Simulation summary

GGA-PBE run on half-Heusler MgNiBi (F-43m) (remark: without LO-TO splitting) finished: top optical phonon = 215 cm⁻¹
DFT-LDA run on Cs2Zn3N2Te (P6/mmm) finished: volume = 27.8 Å³ per atom